Relaxed structures from a DFT study of interstitial H near the interface of amorphous Al2O3 on bixbyite In2O3(001)

They can include metastable forms and reference structures, such as a clean host or a free molecule. Learned potentials proposed many of the starting structures, and made any amorphous part.

A periodic cell (Al88HIn96O276, charge -1), relaxed in HSE06:
461
Lattice="10.1571 10.1571 0 -10.1571 10.1571 0 0 0 26.5713" pbc="T T T"
O -0.588 3.223 -0.002
O -0.596 13.381 -0.002
O -3.741 3.987 0.2
O 1.932 4.486 0.241
O -3.744 14.138 0.185
O 1.919 14.658 0.248
O -6.302 9.495 0.366
O 3.855 9.491 0.37
In -7.496 7.783 0.941
In 2.67 7.775 0.945
In -2.301 2.691 1.124
In 0.076 4.952 1.074
In -2.561 7.759 1.147
In 7.599 7.767 1.139
In 0.2 9.835 1.077
In -2.306 12.846 1.124
In 0.063 15.121 1.07
In 0.198 20.004 1.067
In 2.695 2.792 1.237
In 2.687 12.958 1.241
In -4.822 5.444 1.274
In 5.345 5.44 1.271
In -4.881 10.735 1.252
In 5.274 10.736 1.255
O -0.857 1.246 2.106
O 1.186 6.426 2.141
O -3.855 9.098 2.137
O 6.301 9.098 2.135
O -0.857 11.399 2.106
O 1.178 16.593 2.138
O -5.981 14.208 2.243
O 4.169 14.211 2.246
O -6.168 6.805 2.331
O 3.998 6.798 2.333
O -8.458 9.177 2.413
O 1.703 9.168 2.419
O -1.426 4.137 2.485
O -3.375 6.349 2.533
O -1.094 8.664 2.479
O -1.43 14.295 2.481
O -3.368 16.508 2.526
O -1.094 18.828 2.472
O -6.506 11.506 2.555
O 3.646 11.509 2.558
O -3.672 11.888 2.636
O 6.482 11.889 2.639
O 1.362 3.634 2.682
O 1.356 13.796 2.685
In 2.642 5.247 3.318
In -2.342 10.284 3.33
In 7.814 10.286 3.328
In 2.636 15.409 3.317
In 0.476 7.76 3.649
In 0.472 17.924 3.646
In -0.188 2.678 3.684
In -4.644 7.769 3.672
In 5.515 7.769 3.67
In -0.19 12.834 3.683
In -5.253 12.845 3.766
In 4.9 12.846 3.767
In -7.501 10.316 3.993
In 2.656 10.315 3.995
In -2.371 5.229 4.063
In -2.37 15.388 4.061
O 1.343 1.706 4.838
O -1.054 6.811 4.806
O -6.157 8.732 4.759
O 4.002 8.732 4.759
O 1.342 11.863 4.839
O -3.721 13.843 4.828
O 6.434 13.843 4.828
O -1.054 16.97 4.804
O 3.652 4.142 4.915
O 1.724 6.364 4.88
O -3.373 9.193 4.858
O 6.785 9.194 4.856
O -1.418 11.435 4.87
O 8.74 11.435 4.869
O 3.649 14.302 4.916
O 1.722 16.524 4.878
O -3.841 6.443 5.237
O 6.317 6.443 5.234
O -8.908 9.116 5.207
O 1.249 9.115 5.209
O -0.958 4.039 5.26
O -6.063 11.495 5.28
O 4.093 11.496 5.282
O -0.957 14.197 5.258
In 0.152 0.501 6.224
In -2.384 2.701 6.232
In 2.685 2.708 6.231
In 0.155 5.591 6.225
In -7.488 7.783 6.217
In -2.405 7.784 6.213
In 2.67 7.783 6.218
In 7.753 7.785 6.212
In -4.931 9.972 6.213
In 5.226 9.973 6.211
In 0.153 10.659 6.226
In -2.382 12.859 6.232
In 2.683 12.867 6.231
In -4.939 15.062 6.243
In 5.216 15.061 6.243
In 0.155 15.748 6.224
O 1.27 4.055 7.204
O -6.062 6.445 7.199
O 4.096 6.445 7.195
O -0.976 9.126 7.174
O -3.815 11.522 7.181
O 6.34 11.523 7.184
O 1.268 14.213 7.207
O -0.976 19.283 7.174
O -6.514 9.207 7.544
O 3.643 9.209 7.545
O -1.039 1.731 7.636
O -3.36 4.131 7.556
O -1.425 6.369 7.554
O 1.334 6.821 7.644
O -3.749 8.758 7.623
O 6.409 8.76 7.621
O -8.44 11.442 7.585
O 1.718 11.443 7.587
O -1.036 11.89 7.638
O -3.358 14.288 7.557
O -1.424 16.526 7.552
O 1.336 16.978 7.643
O -6.128 13.828 7.675
O 4.027 13.827 7.675
In 2.684 5.25 8.435
In -2.4 10.329 8.403
In 7.755 10.331 8.404
In 2.684 15.406 8.437
In 0.502 2.708 8.763
In -5.291 7.797 8.755
In -0.206 7.792 8.764
In 4.865 7.801 8.753
In -4.58 12.868 8.778
In 0.506 12.864 8.768
In 5.575 12.869 8.78
In -0.204 17.949 8.762
In -2.384 5.252 9.094
In -7.476 10.325 9.11
In 2.684 10.33 9.112
In -2.381 15.411 9.094
O -3.738 6.83 9.84
O 6.422 6.834 9.831
O -1.036 3.672 9.858
O 1.334 8.765 9.886
O -1.427 9.218 9.928
O 8.731 9.22 9.925
O -3.358 11.451 9.934
O 6.797 11.453 9.94
O -6.132 11.887 9.925
O 4.025 11.893 9.932
O -1.034 13.829 9.865
O 1.335 18.919 9.887
O 1.714 4.132 9.974
O 3.64 6.396 9.955
O 1.719 14.288 9.979
O 3.64 16.55 9.961
O -3.783 4.074 10.296
O -0.96 6.441 10.326
O -6.064 9.157 10.314
O 4.095 9.163 10.315
O -3.778 14.231 10.297
O -0.956 16.598 10.325
O 1.26 1.369 10.352
O 1.264 11.527 10.357
In -2.369 2.722 11.281
In 0.147 4.887 11.301
In -4.903 5.61 11.285
In 5.258 5.615 11.276
In -7.463 7.823 11.307
In -2.426 7.798 11.283
In 2.692 7.831 11.302
In 7.733 7.808 11.277
In 0.127 10.005 11.304
In -4.952 10.692 11.326
In 5.202 10.702 11.337
In -7.464 12.846 11.339
In -2.364 12.875 11.28
In 0.151 15.043 11.301
In 0.127 20.163 11.304
In 2.699 12.847 11.355
O -6.015 14.202 12.15
O -3.854 9.146 12.225
O 6.307 9.157 12.226
O 4.148 14.203 12.17
O 1.25 6.435 12.342
O 1.249 16.587 12.348
O -0.977 1.378 12.373
O -0.978 11.531 12.375
O -1.401 4.128 12.61
O -3.355 6.37 12.613
O -1.051 8.779 12.627
O -8.462 9.197 12.648
O -3.727 11.976 12.624
O 6.428 11.985 12.641
O -1.39 14.281 12.627
O -3.343 16.531 12.589
O -1.052 18.943 12.627
O 1.373 3.658 12.736
O -6.116 6.872 12.688
O 4.046 6.882 12.671
O 1.693 9.201 12.654
O 1.362 13.809 12.738
O -6.515 11.469 12.834
O 3.647 11.472 12.847
In 2.752 5.276 13.38
In -2.48 10.286 13.438
In 2.748 15.42 13.394
In 7.68 10.311 13.454
In 0.405 7.754 13.789
In 0.401 17.915 13.781
In -0.141 2.724 13.905
In 5.538 7.747 13.921
In -5.217 12.89 13.854
In -0.147 12.881 13.914
In 4.953 12.886 13.9
In -4.618 7.713 13.951
In -2.26 15.47 14.138
In -2.269 5.3 14.151
In -7.567 10.209 14.277
In 2.583 10.222 14.283
O 3.915 4.302 14.787
O -1.229 6.993 14.838
O 3.806 14.359 14.81
O -1.221 17.142 14.845
O -3.162 8.942 14.882
O 7.004 8.95 14.871
O 1.075 1.384 15.042
O -5.961 9.037 14.974
O 4.199 9.06 14.966
O -3.388 3.567 15.144
O 1.074 11.562 15.069
O -3.411 13.725 15.079
O 2.188 6.291 15.237
O -1.463 11.274 15.197
O 8.701 11.281 15.216
O -4.321 11.394 15.192
O 5.852 11.407 15.239
O -3.99 16.315 15.242
O -0.759 4.198 15.254
O -3.995 6.112 15.294
O -0.792 14.317 15.319
O 2.186 16.423 15.251
O 1.124 8.902 15.424
O 1.131 19.036 15.422
Al -2.88 12.159 15.79
Al -2.137 8.054 15.948
Al 8.011 8.055 15.943
Al 7.301 12.163 15.869
Al 0.011 0.156 16.079
Al -5.344 10.282 16.07
Al 0.007 10.321 16.083
Al 4.808 10.292 16.084
O -6.785 11.312 16.198
O 3.359 11.308 16.229
Al -4.106 14.901 16.234
O 1.665 3.844 16.303
Al 3.097 4.921 16.265
Al 3.092 15.067 16.295
Al -4.019 4.724 16.356
O 1.621 14.014 16.416
Al 1.951 2.083 16.699
Al 0.099 4.735 16.674
Al 1.688 7.27 16.668
Al 1.948 12.241 16.734
Al 0.075 14.911 16.716
Al 1.682 17.43 16.661
O -0.996 9.049 16.909
O -0.995 19.197 16.901
O -5.492 14.252 17.108
O 4.669 14.27 17.138
O 0.13 6.479 17.167
O 0.12 16.642 17.18
O -3.063 7.593 17.371
O 7.076 7.605 17.363
O -2.684 15.033 17.392
O 0.706 1.026 17.5
O -2.603 4.835 17.506
O 0.66 11.219 17.522
O 2.866 6.098 17.631
O -4.565 9.891 17.578
O 5.583 9.887 17.586
O -2.836 12.213 17.558
O 7.353 12.223 17.627
O 2.852 16.264 17.643
O 1.474 8.475 18.018
O 1.474 18.638 18.01
O -0.265 3.828 18.167
Al -0.28 8.119 18.349
O -0.382 14.075 18.304
O 2.497 2.784 18.41
Al -2.541 6.314 18.426
Al -2.148 13.633 18.409
Al -2.561 16.477 18.404
Al -0.284 18.287 18.351
O 2.483 12.936 18.466
Al -5.956 13.363 18.547
Al -4.285 8.282 18.577
Al 5.866 8.303 18.588
Al 4.227 13.372 18.591
Al -2.06 3.437 18.687
Al -3.634 10.966 18.719
Al 6.502 10.987 18.725
O -6 7.978 18.956
O 4.149 7.986 18.986
Al -9.342 10.823 19.243
Al 1.105 3.55 19.323
Al -7.539 8.693 19.326
Al 0.749 10.846 19.262
Al 3.348 6.194 19.397
O -3.941 6.581 19.405
O 6.225 6.599 19.411
Al 2.601 8.694 19.355
O 4.946 11.903 19.378
O -5.118 11.977 19.382
Al 1.108 13.724 19.352
Al 3.374 16.393 19.392
O -1.245 17.103 19.444
O -1.234 6.952 19.456
O 4.315 4.563 19.648
O -3.336 9.403 19.599
O 6.84 9.421 19.595
O -0.422 9.524 19.593
O -0.399 19.685 19.586
O -3.54 3.821 19.657
O -7.635 10.394 19.728
O -3.206 14.062 19.725
O 4.199 14.744 19.68
O 2.431 10.398 19.769
O -2.43 11.592 20.054
O 7.687 11.63 20.06
O 0.445 2.112 20.155
H -1.258 3.755 20.218
O 1.915 4.854 20.233
O 0.292 12.331 20.154
O 2.108 7.305 20.302
O 1.822 15.009 20.303
O 2.108 17.471 20.282
Al -4.267 5.287 20.592
Al -4.218 15.469 20.595
Al -1.915 9.81 20.658
Al 8.261 9.867 20.652
Al -6.221 11.166 20.771
Al 3.882 11.165 20.767
Al -3.676 12.72 20.911
Al 6.401 12.722 20.953
O -5.881 6.295 21.213
O 4.282 6.252 21.213
Al -1.602 6.746 21.249
Al -1.603 16.952 21.247
Al -0.986 2.418 21.353
Al 3.675 4.232 21.403
Al 3.626 14.401 21.428
Al -0.918 12.408 21.538
O -7.054 12.625 21.505
O 3.048 12.634 21.51
Al 1.659 6.14 21.634
Al 1.643 16.332 21.629
O -2.866 5.633 21.706
O -4.624 11.379 21.735
O -2.855 15.839 21.738
O -2.269 8.346 21.795
O 7.904 8.389 21.795
O -6.422 9.506 21.794
O 3.705 9.485 21.782
O 5.461 11.38 21.751
O -4.713 14.1 21.785
O 5.367 14.122 21.84
O -0.106 6.123 22.003
O -0.982 10.677 22.015
O 9.165 10.778 21.954
O -0.119 16.292 22.003
O -2.413 13.094 22.113
O -2.505 2.892 22.165
Al -6.18 7.731 22.207
Al 3.974 7.71 22.189
O 0.104 3.394 22.467
O 0.12 13.539 22.489
O 2.473 4.663 22.675
O 2.463 14.84 22.728
Al 1.77 2.846 22.765
Al 1.792 13.011 22.816
O 2.397 7.33 22.87
O 2.381 17.518 22.856
O -8.668 11.139 22.953
O 1.486 11.129 22.97
Al -3.254 4.23 23.093
Al -3.223 14.398 23.081
Al -7.229 10.175 23.21
Al 2.933 10.154 23.217
Al -0.042 0.146 23.346
Al -3.225 8.306 23.337
Al 6.933 8.323 23.325
Al -0.207 4.94 23.382
Al -0.001 10.238 23.41
Al -0.198 15.117 23.387
O -4.943 7.742 23.497
O 5.219 7.737 23.476
Al -4.433 11.359 23.479
Al 5.717 11.372 23.486
O 0.113 8.58 23.969
O -3.263 10.032 23.981
O 6.886 10.042 23.98
O 0.103 18.796 23.951
O -6.048 11.092 24.134
O 4.101 11.074 24.147
O -1.736 4.699 24.162
O -4.039 5.404 24.188
O -3.998 12.894 24.179
O 6.124 12.899 24.214
O -1.725 14.856 24.16
O -4.033 15.549 24.181
O -2.214 7.415 24.446
O -2.213 17.579 24.43
Al 1.757 7.695 24.541
Al 1.747 17.887 24.53
O 1.613 3.156 24.565
O 0.853 5.871 24.555
O 1.617 13.317 24.596
O 0.84 16.055 24.559
O 2.492 9.348 24.669
O -7.642 9.356 24.662
O -0.691 1.078 24.776
O -0.68 11.215 24.788
Al -5.336 6.365 24.904
Al 4.822 6.356 24.892
Al 2.3 4.839 25.121
Al 2.304 15.034 25.132
Al -2.66 5.839 25.235
Al -2.657 16.006 25.228
O 4.086 4.589 25.272
O 4.088 14.762 25.321
Al -0.705 7.792 25.404
Al -2.242 10.509 25.38
Al 7.913 10.528 25.372
Al -0.709 17.98 25.38
O 3.14 6.829 25.472
O 3.124 16.987 25.456
Al 0.447 2.263 25.563
Al 0.448 12.417 25.582
Al -4.912 13.436 25.577
Al 5.233 13.438 25.61
Al -6.937 10.642 25.753
Al 3.213 10.634 25.76
O -4.138 6.732 26.304
O 6.021 6.724 26.292
O 0.872 8.082 26.343
O -1.547 9.159 26.325
O 8.604 9.171 26.317
O 0.87 18.26 26.325
O -5.955 12.172 26.442
O -1.373 6.356 26.542
O -8.582 11.343 26.528
O -3.218 11.315 26.537
O 1.57 11.336 26.539
O 6.937 11.32 26.543
O 4.189 12.17 26.454
O -1.373 16.526 26.532
